Task: estimate the r2SCAN meta-GGA result for Ag$_5$Au$_2$Zn$_5$ [C2/m].
Answer: plasma frequency 7.53 eV, RMS Fermi velocity 12.0 ×10⁵ m/s, ρ$_{0λ}$ product 10.9 ×10⁻¹⁶ Ω m², smallest intraband plasma frequency 6.74 eV, largest intraband plasma frequency 7.96 eV and ρλ along the most favorable axis 9.97 ×10⁻¹⁶ Ω m²

Task: estimate the r2SCAN meta-GGA result for Rh$_2$Ga$_2$Ge [P$\bar{3}$m1].
Answer: plasma frequency 5.76 eV, RMS Fermi velocity 6.68 ×10⁵ m/s, ρ$_{0λ}$ product 10.1 ×10⁻¹⁶ Ω m², smallest intraband plasma frequency 4.77 eV, largest intraband plasma frequency 6.20 eV and ρλ along the most favorable axis 8.94 ×10⁻¹⁶ Ω m²

Task: estimate the r2SCAN meta-GGA result for Sc2CuZn [P4/mmm].
Answer: plasma frequency 4.64 eV, RMS Fermi velocity 4.65 ×10⁵ m/s, ρ$_{0λ}$ product 11.1 ×10⁻¹⁶ Ω m², smallest intraband plasma frequency 4.49 eV, largest intraband plasma frequency 4.91 eV and ρλ along the most favorable axis 10.3 ×10⁻¹⁶ Ω m²

Task: estimate the r2SCAN meta-GGA result for CaMg15In4 [P4/mmm].
Answer: plasma frequency 5.48 eV, RMS Fermi velocity 7.71 ×10⁵ m/s, ρ$_{0λ}$ product 13.4 ×10⁻¹⁶ Ω m², smallest intraband plasma frequency 4.57 eV, largest intraband plasma frequency 5.88 eV and ρλ along the most favorable axis 12.0 ×10⁻¹⁶ Ω m²

Q: What does r2SCAN meta-GGA give for Zr2AlSi [Pmmn]?
A: The plasma frequency is 3.48 eV, the RMS Fermi velocity is 4.31 ×10⁵ m/s, the ρ$_{0λ}$ product is 18.5 ×10⁻¹⁶ Ω m², the smallest intraband plasma frequency is 2.80 eV, the largest intraband plasma frequency is 4.43 eV and the ρλ along the most favorable axis is 11.2 ×10⁻¹⁶ Ω m².

Task: estimate the r2SCAN meta-GGA result for Sc2RhPt5 [Pbam].
Answer: plasma frequency 4.69 eV, RMS Fermi velocity 3.93 ×10⁵ m/s, ρ$_{0λ}$ product 9.69 ×10⁻¹⁶ Ω m², smallest intraband plasma frequency 4.36 eV, largest intraband plasma frequency 4.90 eV and ρλ along the most favorable axis 9.02 ×10⁻¹⁶ Ω m²

Q: What does r2SCAN meta-GGA give for Y12Cu5Al [Immm]?
A: The plasma frequency is 1.67 eV, the RMS Fermi velocity is 1.88 ×10⁵ m/s, the ρ$_{0λ}$ product is 35.9 ×10⁻¹⁶ Ω m², the smallest intraband plasma frequency is 1.53 eV, the largest intraband plasma frequency is 1.90 eV and the ρλ along the most favorable axis is 27.6 ×10⁻¹⁶ Ω m².

Task: estimate the r2SCAN meta-GGA result for Y$_2$CoRhGa [Imm2].
Answer: plasma frequency 3.42 eV, RMS Fermi velocity 3.96 ×10⁵ m/s, ρ$_{0λ}$ product 18.8 ×10⁻¹⁶ Ω m², smallest intraband plasma frequency 2.69 eV, largest intraband plasma frequency 4.31 eV and ρλ along the most favorable axis 13.8 ×10⁻¹⁶ Ω m²

Q: What does r2SCAN meta-GGA give for LaPt2Al [P63/mmc]?
A: The plasma frequency is 4.64 eV, the RMS Fermi velocity is 6.04 ×10⁵ m/s, the ρ$_{0λ}$ product is 14.8 ×10⁻¹⁶ Ω m², the smallest intraband plasma frequency is 4.08 eV, the largest intraband plasma frequency is 4.90 eV and the ρλ along the most favorable axis is 13.6 ×10⁻¹⁶ Ω m².

Task: estimate the r2SCAN meta-GGA result for Er$_6$Co$_2$Ga [Immm].
Answer: plasma frequency 1.85 eV, RMS Fermi velocity 2.08 ×10⁵ m/s, ρ$_{0λ}$ product 32.3 ×10⁻¹⁶ Ω m², smallest intraband plasma frequency 1.54 eV, largest intraband plasma frequency 2.02 eV and ρλ along the most favorable axis 28.1 ×10⁻¹⁶ Ω m²

Task: estimate the r2SCAN meta-GGA result for CuAu$_5$Si [P4/mmm].
Answer: plasma frequency 7.11 eV, RMS Fermi velocity 10.5 ×10⁵ m/s, ρ$_{0λ}$ product 10.9 ×10⁻¹⁶ Ω m², smallest intraband plasma frequency 7.08 eV, largest intraband plasma frequency 7.18 eV and ρλ along the most favorable axis 10.8 ×10⁻¹⁶ Ω m²

Q: What does r2SCAN meta-GGA give for ZrRh2Pd [P4/mmm]?
A: The plasma frequency is 5.35 eV, the RMS Fermi velocity is 4.31 ×10⁵ m/s, the ρ$_{0λ}$ product is 8.02 ×10⁻¹⁶ Ω m², the smallest intraband plasma frequency is 5.21 eV, the largest intraband plasma frequency is 5.41 eV and the ρλ along the most favorable axis is 7.68 ×10⁻¹⁶ Ω m².

Task: estimate the r2SCAN meta-GGA result for VPdPt$_{14}$ [P4/mmm].
Answer: plasma frequency 5.03 eV, RMS Fermi velocity 3.17 ×10⁵ m/s, ρ$_{0λ}$ product 7.02 ×10⁻¹⁶ Ω m², smallest intraband plasma frequency 4.60 eV, largest intraband plasma frequency 5.23 eV and ρλ along the most favorable axis 6.65 ×10⁻¹⁶ Ω m²

Q: What does r2SCAN meta-GGA give for Sc$_4$AgZn$_2$Ga [R$\bar{3}$m]?
A: The plasma frequency is 3.71 eV, the RMS Fermi velocity is 3.85 ×10⁵ m/s, the ρ$_{0λ}$ product is 14.6 ×10⁻¹⁶ Ω m², the smallest intraband plasma frequency is 3.60 eV, the largest intraband plasma frequency is 3.77 eV and the ρλ along the most favorable axis is 14.1 ×10⁻¹⁶ Ω m².

Q: What does r2SCAN meta-GGA give for La$_2$Ir$_4$Ga$_3$Sn [P$\bar{4}$m2]?
A: The plasma frequency is 3.73 eV, the RMS Fermi velocity is 4.54 ×10⁵ m/s, the ρ$_{0λ}$ product is 17.5 ×10⁻¹⁶ Ω m², the smallest intraband plasma frequency is 2.87 eV, the largest intraband plasma frequency is 4.10 eV and the ρλ along the most favorable axis is 14.5 ×10⁻¹⁶ Ω m².

Task: estimate the r2SCAN meta-GGA result for La3Ni4Si4 [Immm].
Answer: plasma frequency 3.25 eV, RMS Fermi velocity 3.13 ×10⁵ m/s, ρ$_{0λ}$ product 16.0 ×10⁻¹⁶ Ω m², smallest intraband plasma frequency 2.70 eV, largest intraband plasma frequency 3.61 eV and ρλ along the most favorable axis 12.7 ×10⁻¹⁶ Ω m²

Q: What does r2SCAN meta-GGA give for Sc$_4$SnSiC$_2$ [P$\bar{6}$m2]?
A: The plasma frequency is 4.81 eV, the RMS Fermi velocity is 8.79 ×10⁵ m/s, the ρ$_{0λ}$ product is 20.2 ×10⁻¹⁶ Ω m², the smallest intraband plasma frequency is 0.49 eV, the largest intraband plasma frequency is 5.88 eV and the ρλ along the most favorable axis is 13.5 ×10⁻¹⁶ Ω m².

Task: estimate the r2SCAN meta-GGA result for LaY2Al2 [P4/mbm].
Answer: plasma frequency 2.63 eV, RMS Fermi velocity 2.98 ×10⁵ m/s, ρ$_{0λ}$ product 22.7 ×10⁻¹⁶ Ω m², smallest intraband plasma frequency 2.28 eV, largest intraband plasma frequency 3.22 eV and ρλ along the most favorable axis 15.0 ×10⁻¹⁶ Ω m²

Task: estimate the r2SCAN+rVV10 result for TiTa$_2$Te$_6$ [C2/m].
Answer: plasma frequency 2.86 eV, RMS Fermi velocity 3.77 ×10⁵ m/s, ρ$_{0λ}$ product 24.3 ×10⁻¹⁶ Ω m², smallest intraband plasma frequency 0.97 eV, largest intraband plasma frequency 3.58 eV and ρλ along the most favorable axis 16.1 ×10⁻¹⁶ Ω m²

Task: estimate the r2SCAN meta-GGA result for LaTaCo [P4/nmm].
Answer: plasma frequency 4.74 eV, RMS Fermi velocity 4.79 ×10⁵ m/s, ρ$_{0λ}$ product 11.0 ×10⁻¹⁶ Ω m², smallest intraband plasma frequency 4.53 eV, largest intraband plasma frequency 4.84 eV and ρλ along the most favorable axis 10.7 ×10⁻¹⁶ Ω m²

Task: estimate the r2SCAN+rVV10 result for C$_{16}$H$_{12}$FeN$_6$S$_4$ [P2$_1$/c].
Answer: plasma frequency 0.58 eV, RMS Fermi velocity 1.05 ×10⁵ m/s, ρ$_{0λ}$ product 170 ×10⁻¹⁶ Ω m², smallest intraband plasma frequency 0.03 eV, largest intraband plasma frequency 1.01 eV and ρλ along the most favorable axis 57.0 ×10⁻¹⁶ Ω m²

Task: estimate the r2SCAN meta-GGA result for MnNiIr$_2$ [I$\bar{4}$m2].
Answer: plasma frequency 3.59 eV, RMS Fermi velocity 2.35 ×10⁵ m/s, ρ$_{0λ}$ product 11.4 ×10⁻¹⁶ Ω m², smallest intraband plasma frequency 2.88 eV, largest intraband plasma frequency 3.90 eV and ρλ along the most favorable axis 10.1 ×10⁻¹⁶ Ω m²

Q: What does r2SCAN meta-GGA give for CaY3S4 [I4/mmm]?
A: The plasma frequency is 5.33 eV, the RMS Fermi velocity is 8.35 ×10⁵ m/s, the ρ$_{0λ}$ product is 15.2 ×10⁻¹⁶ Ω m², the smallest intraband plasma frequency is 3.58 eV, the largest intraband plasma frequency is 6.01 eV and the ρλ along the most favorable axis is 12.2 ×10⁻¹⁶ Ω m².

Task: estimate the r2SCAN meta-GGA result for Nb$_4$GaC$_3$ [P6$_3$/mmc].
Answer: plasma frequency 3.52 eV, RMS Fermi velocity 4.61 ×10⁵ m/s, ρ$_{0λ}$ product 19.2 ×10⁻¹⁶ Ω m², smallest intraband plasma frequency 2.87 eV, largest intraband plasma frequency 3.80 eV and ρλ along the most favorable axis 16.7 ×10⁻¹⁶ Ω m²